Q: What does SevenNet-l3i5 (machine-learned potential) give for La2AsBi [C2/m]?
A: The average volume per atom is 33.4 Å3/atom.

Task: estimate the DFT-r2SCAN result for Ga2GeO5 [C2/c].
Answer: Hill-averaged shear modulus G_H 70.77 GPa, E_Hill 187.3 GPa, ν_VRH 0.323, longitudinal sound speed in the polycrystalline material 7.020 km/s, transverse elastic wave velocity in the polycrystal 3.588 km/s and θ_D from the mean sound velocity 537.6 K

Task: estimate the r2SCAN+rVV10 result for an O atom occupying a N lattice site (ON) (site 2 of 4) in Sc7GaN8 [C2/m] (1 in 24).
Answer: substitutional energy -3.21 eV

Task: estimate the DFT-r2SCAN result for Ta4Rh5 [I4/mmm].
Answer: formation energy from the elements -0.53 eV atom⁻¹

Task: estimate the PET-OMat-S (machine-learned potential) result for Eu2MgZnAl6 [C222].
Answer: Hill-averaged shear modulus G_H 35.63 GPa, E_Hill 87.40 GPa, highest zone-center phonon frequency of the computed cell 377.5 cm⁻¹, alloy formation enthalpy from the I-4m2 parent compounds EuMgAl3 and EuZnAl3 0.647 meV/atom, ν_VRH 0.226 and longitudinal sound speed in the polycrystalline material 4.865 km/s

Task: estimate the PET-OMAD-S (machine-learned potential) result for a neutral Ga-site vacancy (VGa) (next to 2 N) in Ga2NAs [Cm] (32-atom cell, from the pure elements).
Answer: E_form 1.47 eV

Q: What does DFT-HSE06 give for a Pb atom occupying a Si lattice site (PbSi) in Nb5Si3 (pentaniobium trisilicide) [P6_3/mcm] (1 in 12) (remark: doubtful: the average over energy may be far from the value at the Fermi level itself, and can even change the other way)?
A: The average DOS within approximately ±0.4 eV of the Fermi level is 0.419 states/eV per atom.

Task: estimate the DFT-HSE06 result for the (001) surface of Zr5Te4 [I4/m] (3.8 Å film).
Answer: calculated minimum direct band gap 0.247 eV